First-principles data

Calculations on hexagonal BaCrCdH₆ (P6̄m2) with r²SCAN yield an E_f of -0.2 eV atom⁻¹. With r²SCAN+rVV10, we obtain for rhombohedral Cd₃SnBr₈ (R3̄m) a Cd 4d orbital occupancy per atom of 10, an occupied Cd 4d band centre relative to the VBM of -8.25 eV, a Sn 5s orbital occupancy per atom of 2.0, an occupied Sn 5s band centre relative to the VBM of -4.94 eV, a Sn 5p orbital occupancy per atom of 1.5 and a Br 4p orbital occupancy per atom of 5.5. With r²SCAN, we obtain for Ba5PuN4F2 (Amm2) a nearest-neighbour bond length d(Pu–N) of 2.20 Å, a nearest-neighbour bond length d(Ba–N) of 2.55 Å and a nearest-neighbour bond length d(Ba–F) of 2.72 Å. Calculations on the 119Sn Mössbauer spectrum of BaCo2Sn8 (Cccm) with r²SCAN yield a ⟨δ⟩ relative to CaSnO₃ or SnO₂ of 2.28 mm/s.